First-principles data

the reaction HCOOH* → HCO* + OH* on Ru(0001) precovered with 1.3 dmpd per nm² (1.59 nm² cell, dmpd: 2,4-dimethylpentadienyl) was studied in RPBE//rev-vdW-DF2 (remark: any barrier to entering the layer is left out), where its ETS − E(gas-phase reactant) equals 0.49 eV.